Simulation summary

According to HSE06, the carbon–germanium complex (C(Si)–Ge(Si)) in low quartz (SiO₂) (most stable geometry for each charge state) (remark: not checked against measurements) has a minimum principal component of the elastic dipole tensor for q = 0 (positive = expansive) of -9.8 eV, a P2 (q = 0), elastic dipole tensor eigenvalue with P1 ≤ P2 ≤ P3 (positive for expansion) of -7.3 eV and a P1 in the 0 charge state (elastic dipole principal values ordered P1 ≥ P2 ≥ P3, positive for dilatation of the crystal) of -3.1 eV.
At the rev-vdW-DF2 level, the band of the symmetric Ge-Si stretch of Si bonded to two Ge (one mode per cell) at the reacting site after the step SiH2* → Si* + H2(g) (bridging the two atoms of one dimer (Ge and Ge)) on otherwise H-covered Si(001)-2×1, with its top layer of Ge (simulation cell of 2.4 nm²) (remark: not checked against measurements; the product may have lower forms) shows an infrared band strength per cell for out-of-plane polarisation of 1.0 km/mol.
At the rev-vdW-DF2 level, an ordered monolayer of the phosphonic acid C8H19O3P (R-PO(OH)2 → RPO3H* + ½ H2, R = octyl) on clean rhodium (111) surface (coverage 3.22 molecules nm⁻², 1 per surface cell) (remark: this kind of calculation missed its lab check) shows a film thickness from the topmost atom of the uncoated substrate to the topmost atom of the monolayer, ignoring hydrogen of 9.2 Å.
According to DD-r2SCAN, Al on C's site next to a vacancy of C in C [Fd-3m] (net spin 1 μB at charge -2 and 0 μB at charge -3) (remark: an unsure charge correction; such values missed their lab check) has an emission linewidth at 0 K for electron capture by the -2 charge state of 0.18 eV and a full width at half maximum of the emission band at 0 K for hole capture at charge -3 of 0.18 eV.
At the RPBE//rev-vdW-DF2 level, the reaction H2O* + Br* → HBr* + OH* on Si-terminated Mo5Si3(110) (remark: not checked against measurements) shows an energy of reaction with all species adsorbed separately of 0.85 eV.
According to PBEsol, the band of the scissor of NH2 bonded to two Mo (one mode per cell) at the reacting site before the step NH2* → NH* + H* (earlier: NH2 is adsorbed alone) on pristine Mo(110) (simulation cell of 1.1 nm²) (remark: not checked against measurements) has an infrared band strength per cell for out-of-plane polarisation of 35 km/mol.
According to r²SCAN, a Zn atom (bonded to 5 O; 3.98 Å from the defect) at an O vacancy holding two H (charge 0; as one H on metal and a hydroxyl; the missing O was bonded to 2 In and 1 Ga; nearest metals Ga at 1.9 Å, In at 2.3 Å, In at 2.5 Å, Zn at 3.2 Å and Zn at 3.8 Å) in amorphous oxide with a metal composition of In:Ga:Zn = 5:1:6 (remark: not checked against measurements; a learned potential made the glass; it may ionize in a larger cell; with the core hole its sign may differ) has a Zn 1s binding energy shift in the initial-state approximation, relative to the Zn mean in the pristine film of 0.12 eV and an initial-state chemical shift of the Zn 1s XPS binding energy from the same atom's defect-free value of 0.07 eV.
According to r2SCAN+rVV10, the reaction C2H5* + H* → C2H6(g) (recombinative desorption) at two top atoms that face each other across a trough (Ga-C2H5 and As-H) on otherwise clean GaAs(110) surface (surface supercell of 1.35 nm²) (remark: this method missed its lab check on barriers) has an activation energy of 1.04 eV and a reverse barrier from the adsorbed products of 1.85 eV.
According to ωB97M-V/SMD//B3LYP-D4, the intermediate in the aqueous cleavage of the Y-O bond of Y(OH)2(H2O)-OSi(OH)3 (a cluster model of a silicate of Y) by F⁻ (3 further explicit waters, etchant at 1 mol/L, a path on which the metal first binds the new group; at this point: with the bond whole and a new group other than water on the metal) has a Wiberg bond index (WBI) for the Y-O bond to the departing group of 0.41, an IAO partial charge of the central Y of 1.41 e, a leaving O atom charge (IAO) of -1.04 e and a Wiberg bond order of the new Y–F bond of 0.59.
According to r²SCAN, an O atom (bonded to 2 In and 2 Zn; 2.74 Å from the defect) at an O vacancy (charge +2; the missing O was bonded to 2 In and 2 Zn; nearest metals Zn at 2.1 Å, In at 2.3 Å, In at 2.3 Å, Zn at 2.4 Å and Zn at 3.5 Å) in amorphous oxide with a metal composition of In:Ga:Zn = 2:1:3 (remark: such values missed their lab check; a learned potential made the glass) has a C_Q(¹⁷O) of 2.32 MHz and a quadrupole asymmetry parameter η of 0.78.
According to r2SCAN on r2SCAN+rVV10 geometries, HfS2 (P-3m1) with P on 2.08% of the S sites (6.2×10²⁰ cm⁻³) (layered bulk crystal, periodic neutral dopants, pristine r2SCAN+rVV10 cell, no SOC) (remark: not checked against measurements) has a magnetic moment per dopant atom of 1 Bohr magnetons, a P local moment of 0.30 Bohr magnetons and a magnetic moment on the neighbours of P of 0.03 Bohr magnetons.
According to HSE06, F on O's site next to F on O's site in wurtzite BeO [P63mc] (in its lowest form at each charge) (remark: not checked against measurements) has a variation in defect formation energy with Fermi level at the top of the valence band, charge state -2, isotropic volume change of -1.5% of 382 meV, a variation in defect formation energy with Fermi level at the top of the valence band, charge state -2, isotropic volume change of +1.5% of -380 meV, a ΔE_form (-2% biaxial strain, (001) plane, q = -2, EF at VBM) of 536 meV, a ΔE_form (+2% biaxial strain, (001) plane, q = -2, EF at VBM) of -890 meV, a ΔE_form (-1% strain, uniaxial stress ∥ [100], q = -2, EF at VBM, most stable orientation) of -3 meV and a ΔE_form (+1% strain, uniaxial stress ∥ [100], q = -2, EF at VBM, most stable orientation) of -237 meV.
According to HSE06 on r2SCAN geometries, an O atom (bonded to 2 In and 2 Ga; 3.97 Å from the defect) at an O vacancy holding one H (charge -1; as H on metal; the missing O was bonded to 2 In and 2 Zn; nearest metals In at 1.7 Å, Zn at 1.9 Å, In at 2.1 Å, Zn at 2.4 Å and Ga at 3.4 Å) in amorphous InGaZnO₄ cooled from the melt at 3 K/ps (remark: such values missed their lab check; a learned potential made the glass; it may ionize in a larger cell; metals trap two of the electrons, and in HSE06 such forms are almost never as stable as charge +1) has a C_Q(¹⁷O) of -2.64 MHz.
According to PBEsol ΔSCF on r2SCAN+rVV10 geometries, a surface Si atom (bonded to 3 Ni, and to N of the adsorbate; 0.3 Å above the adsorbate-free surface's top heavy atom) beside intact adsorbed Ta(NtBu)(NEt2)3 on bare NiSi(010), in the setting Pnma, whose b is the shortest axis (coverage 0.44 per nm²) (remark: its lab check passed, but had no case like this; the thin slab distorts; the surface is metastable, as it has a lower form) has a BE(Si 2p3/2) relative to the Fermi edge with single-line experimental calibration of 100.16 eV and a Si 2p3/2 CLS relative to the substrate component of 0.40 eV.
At the r2SCAN+rVV10 + harmonic transition-state theory on rescaled r2SCAN geometries and vibrations level, interstitial fluorine (Fᵢ) diffusion in WSi₂ [I4/mmm, no. 139] (along the fastest axis, parallel to the (001) plane, HF and H₂ partial pressures of 1 bar each, dilute-solution approximation, compound formation neglected) (remark: not checked against measurements) shows a log₁₀ of the permeability Φ (atoms m⁻¹ s⁻¹) at 100 °C of -63.2, a log₁₀ of the permeability Φ (atoms m⁻¹ s⁻¹) at 400 °C of -27.1 and a log₁₀ of the permeability Φ (atoms m⁻¹ s⁻¹) at 800 °C of -10.3.
According to LAK on r2SCAN geometries, an O atom (bonded to 3 In and 1 Ga; 3.88 Å from the defect) at interstitial H (charge -1; as a hydroxyl; nearest metals In at 2.4 Å, Ga at 2.5 Å, In at 2.8 Å, In at 2.8 Å and In at 3.2 Å) in amorphous In-Ga-Zn oxide (In:Ga:Zn = 2:1:1) (remark: such values missed their lab check; a learned potential made the glass; it may ionize in a larger cell; metals trap two of the electrons, and in HSE06 such forms are almost never as stable as charge +1; includes a lasting rearrangement of the glass; the sign means little, as η is near 1) has a C_Q(¹⁷O) of 2.03 MHz.